Simulation summary

1. SrCdZnAs2 (11-20) (space group P3m1, No. 156), slab thickness = 4.3 Å: DFT (PBE) electron affinity 3.22 eV
2. PbSe (space group Cmcm), sheet, 3 layers: PW91 electron affinity 3.51 eV; vs experiment: PbSe (Fm-3m): electron affinity 4.2 eV
3. alpha-quartz SiO2 (space group P3221), (0001) surface, 7.3 Å film: DFT (PBEsol) electron affinity 4.92 eV; vs experiment: SiO2 (amorphous): electron affinity 0.9 eV (298 K)
4. Na3PN2O6 (010) (space group Imm2, No. 44), slab thickness = 15.7 Å: r2SCAN meta-GGA electron affinity 2.84 eV